DFT results

tetragonal B2AsP (space group I-42d) by HSEsol → magnetic moment 0.00 μB/atom
tetragonal YInTe4 (space group I4/mcm) by r2SCAN+rVV10 → magnetic moment 0.00 μB/atom